First-principles data

At the r2SCAN+rVV10 level, CF4 adsorbed on bare Cu2O(111) (coverage 0.81 per nm², intact) (remark: the surface is metastable, as it has a lower form) shows an E_def,surf of 0.00 eV, an adsorbate contribution to the deformation energy of 0.00 eV, a ΔE_int of the deformed adsorbate and slab of -0.28 eV, an adsorption energy contribution from nonlocal vdW correlation of -0.19 eV, a zero-point vibrational energy difference upon adsorption of 0.01 eV and a highest normal-mode wavenumber of the adsorbate in the harmonic approximation of 1252 cm⁻¹. At the HSE06 level, C on N's site in wurtzite AlN in P63mc (net spin 2 μB at charge +1 and 1 μB at charge 0) (remark: such barriers missed their lab check, and real ones can be far lower) shows a height of the crossing point above the initial-state minimum in the configuration coordinate diagram, hole capture at q = 0 of 0.00 eV and a Marcus barrier for hole capture in charge state 0 of 0.00 eV. At the rev-vdW-DF2 level, CH₂CCH on Cu(111) shows a nearest surface Cu distance from adsorbate C of 2.10 Å, a longest C–H bond in the adsorbed species of 1.10 Å and a d_max(C-C) within the adsorbate of 1.37 Å. According to PBEsol, polar orthorhombic (Pca21) ZrO₂ with Gd on 6.25% of the cation sites and compensating vacancies on 1.56% of the O sites (biaxially strained (-1%) (111) film, single Zr₃₀Gd₂O₆₃ SQS, coherent polarization reversal, O-crossing path through Pbcm (cation planes traversed)) (remark: not checked against measurements) has a barrier height for polarization switching of 144.3 meV per formula unit, an energy difference between the reversed and initial states at fixed dopant positions of 22.1 meV per formula unit and a P_sp (half the switching charge along c) of 66.8 μC cm⁻². According to harmonic transition-state theory on rev-vdW-DF2, the decomposition of surface-bound CH₂C(O)CCHCHC to surface-bound CHC(O)CCHCHC and hydrogen adatom on Rh(211) (remark: this method missed its lab check on barriers) has a log10 of the forward rate constant in s⁻¹ at 200 °C of 6.0, a log10 of the forward rate constant in s⁻¹ at 300 °C of 7.3, a log10 of the forward rate constant in s⁻¹ at 400 °C of 8.2 and a log10 of the site-normalized backward rate constant in s⁻¹ at unit coverages, 300 °C of 6.1. At the harmonic transition-state theory on RPBE//rev-vdW-DF2 level, surface decomposition of SiCl₂I* to SiCl₂* + I* on the Si termination of NiSi₂(111) shows a log10 of the forward rate constant in s⁻¹ at 200 °C of 3.7, a log10 of the forward rate constant in s⁻¹ at 300 °C of 5.3, a log10 of the forward rate constant in s⁻¹ at 400 °C of 6.4 and a log10 of the site-normalized backward rate constant in s⁻¹ at unit coverages, 300 °C of 4.2. At the HSE06 ΔSCF on r2SCAN+rVV10 geometries level, an F atom (bonded to Ge; accepting an H bond from O; one of 3 alike) of intact adsorbed GeF4 on α-cristobalite SiO2(101) with 4.9 single silanols per nm² (coverage 0.61 per nm²) (remark: not checked against measurements; at best metastable, as a reacted form is lower) shows a F 1s BE shift (reference: F attached to Ge in GeF₄ vapor) of -1.71 eV. At the r2SCAN+rVV10 level, wurtzite GaN containing 33.3 at.% lanthanum relative to total cations ((0001) epitaxial film, -1% biaxial strain, alloy modeled by one Ga₃₂La₁₆N₄₈ SQS) shows a density ρ of 6.369 g/cm^3, an effective polar phonon frequency perpendicular to the c axis of 365 cm⁻¹ and an effective polar phonon frequency along c of 351 cm⁻¹.